Simulation summary

Calculations on a neutral Zr_{Y} center in Y2Zr2N3 (P-1, #2) (35-atom cell) with r²SCAN yield a mean radial displacement of the defect's first coordination shell (positive outward) of -0.066 Å and a maximum host-atom displacement Δr_max of 0.082 Å.